Calculated properties

Crystal	System	Theory	Remark	Lowest-energy charge state over the entire GaN bandgap [e]
N dangling bond (backed by three Ga) with added H near the interface of SiO2 on GaN(1-100)	1.0 Å from interface 1 on the GaN side	HSE06	one site in one model; shallow levels aren't counted; a lower structure may be missing	0.00
an O vacancy near the interface of Al2O3 on GaN(0001)	3.8 Å into the amorphous Al2O3 from interface 2, the N face, (000-1), of GaN against Al2O3, at a site bonded to 4 Al	r2SCAN	one site in one model; shallow levels aren't counted; a lower structure may be missing	2